First-principles data

Within r²SCAN+U, Cu₂ZnO₃ (space group F222) is found to have a calculated minimum direct band gap of 1.73 eV.
Within r²SCAN, MnFeHfN₃ (space group Pmn2₁) is found to have a mass density of 7.92 g/cc, a formation energy with respect to competing phases of 79 meV per atom and a cohesive energy E_c of 5.65 eV atom⁻¹.
Within r²SCAN, K₄BN₂Cl (space group Cmmm) (without spin polarization) is found to have an enthalpy of formation of -0.9 eV atom⁻¹.
Within r²SCAN, Er₂CrFe₂Ge₅ (space group Ibam) (remark: 4f moments left out) is found to have a maximum magnetic moment on an individual atom of 2.94 μB, a saturation magnetisation μ_0M_s of 0.00 T, a Fermi-level spin polarization magnitude of 0.00 % and a lowest energy among non-FM spin configurations, referenced to FM of -122 meV per magnetic atom.
Within r²SCAN, AlTa₃N₆ (space group Ia3̄) is found to have an enthalpy of formation of -1.3 eV atom⁻¹.
Within r²SCAN+U, TlFeO₂ (space group P2₁) is found to have a magnetization allowing for noncollinear spins of 0.00 T and a net magnetic moment per magnetic atom with unconstrained spin directions of 0.00 μB.
Within r²SCAN+rVV10, Bi2HfS5 (space group Pnma) (no spin) is found to have a volume of 22 A^3/atom.
Within r²SCAN, CrRu₆Ga₄Al (space group Immm) is found to have a bulk modulus B of 220 GPa.
Within r²SCAN, Co₅Al (space group P6̄2m) is found to have a bulk modulus B of 203 GPa.
Ca2RhSi (space group P21/c) was studied in r²SCAN, where its net spin moment equals 0.0 μB/atom.
NaBaAlWO₆ (space group P6₃mc) was studied in HSE, where its calculated minimum direct band gap equals 3.86 eV.
Within r²SCAN+U, tetragonal CuFe₂O₄ is found to have a bulk modulus B of 172 GPa.
Within HSE, LiInSi₂N₄ (space group Pc) is found to have an enthalpy of formation of -0.9 eV atom⁻¹.
Ge2TcO6 (space group P21/c) was studied in r²SCAN, where its maximum magnetic moment on an individual atom equals 1.34 μB, its saturation magnetisation μ_0M_s equals 0.00 T and its lowest energy among non-FM spin configurations, referenced to FM equals -170 meV per magnetic atom.
Within r²SCAN+rVV10, HfO(NO₃)₂ (space group I4̄) is found to have a net spin moment of 0.0 μB/atom.
ZrRu₂O₅ (space group C2/c) was studied in r²SCAN, where its volume equals 11 A^3/atom.
Nb5Fe3 (space group Cmmm) was studied in r²SCAN, where its enthalpy of formation equals 0.1 eV atom⁻¹.
Fe₂Se₃ (space group R3̄c) (transition: Néel) was studied in r²SCAN fit to orders, where its molecular-field Néel point (fit to ordered spin states) equals 1335 K, its Weiss constant from a fit to ordered spin states equals -1442 K, its width of the magnon spectrum from mapping the energies of magnetic orders onto a spin model equals 235 meV and its spin-wave velocity (total-energy mapping) equals 85.9 km s⁻¹.
Ba₂ScCrN₄ (space group Cmcm) was studied in r²SCAN, where its net spin moment equals 0.1 μB/atom.
Within r²SCAN, Cs2AgAu (space group I41/amd) is found to have an enthalpy of formation of -0.1 eV atom⁻¹.
Co₇Ge (space group Im3̄m) was studied in r²SCAN, where its enthalpy of formation equals 0.0 eV atom⁻¹.
OsS₂ (space group Pnnm) was studied in r²SCAN+rVV10, where its net spin moment equals 0.0 μB/atom.
The (332) face of Zn₆SbAs₃ (space group Ia3̄) was studied in r²SCAN+rVV10 (remark: perhaps lowered by a distortion), where its surface energy γ equals 0.5 J/m2.
TiRuTeO₇ (space group P2₁/c) was studied in r²SCAN+rVV10, where its maximum magnetic moment on an individual atom equals 0.89 μB, its saturation magnetisation μ_0M_s equals 0.00 T and its lowest energy among non-FM spin configurations, referenced to FM equals -176 meV per magnetic atom.
Sc₂SnSe₅ (space group C2/c) was studied in r²SCAN+rVV10, where its enthalpy of formation equals -1.3 eV atom⁻¹.
Within AFQMC on cohesion (with the RPA's size correction), AgPF₆ (space group Fm3̄m) is found to have an auxiliary-field QMC cohesive energy E_coh of 3.82 eV atom⁻¹ and a relative correlation contribution to the cohesive energy of 34 %.
Cu₅Ti₅Ta₄NbO₂₅ (space group C2/m) was studied in r²SCAN, where its volume equals 14 A^3/atom.
The (311) surface of V3O4 (space group Fd-3m) was studied in r²SCAN (remark: may be polar), where its surface energy γ equals 1.6 J/m2.
LaCu₃AlReTc₂O₁₂ (space group P1̄) was studied in r²SCAN+U, where its maximum magnetic moment on an individual atom equals 1.54 μB, its saturation magnetisation μ_0M_s equals 0.00 T and its Fermi-level spin polarization magnitude equals 100 %.
Within r²SCAN, CaSc₂O₃ (space group P3̄m1) is found to have an enthalpy of formation of -3.1 eV atom⁻¹.
Within r²SCAN, the (041) surface of LaCoNi4 (space group Cmmm) is found to have a surface energy γ of 1.8 J/m2.
Ga₂TiO₅ (space group C2/c) was studied in r²SCAN, where its mass density equals 5.48 g/cc and its cohesive energy E_c equals 5.56 eV atom⁻¹.